First-principles data

According to rev-vdW-DF2, the loss of one I atom from adsorbed Al(CH3)I2 to the Mo(110) surface, leaving Al(CH3)I* and I* (remark: this method missed its lab check) has an energy of the activated complex relative to the reactant in the gas phase of -4.00 eV. At the r2SCAN+rVV10//rev-vdW-DF2 level, HCOOH* → CHOH* + O*, Ru(0001), 1.9 chd nm⁻² precoverage (1.59 nm² cell, chd: 1,3-cyclohexadiene) (remark: the same calculation in rev-vdW-DF2 missed its lab check on clean surfaces' barriers; any barrier to entering the layer is left out) shows an energy of the activated complex relative to the reactant in the gas phase of -0.20 eV.